DFT results

With DFT (r2SCAN), we obtain for NaLi3H8N4 (space group C2) (at 1.5 gigapascals) (remark: doubtful) a hole mass (harmonic mean over directions) of 2.978 m_e.
With DFT (PBEsol), we obtain for MgZnSe2 (space group R3m) a hole mass (harmonic mean over directions) of 0.299 m_e, a shear modulus (Hill average) of 19.94 GPa, a Young's modulus (Hill average) of 53.40 GPa, an elastic constant C11 of 87.77 GPa and an elastic constant C12 of 40.85 GPa.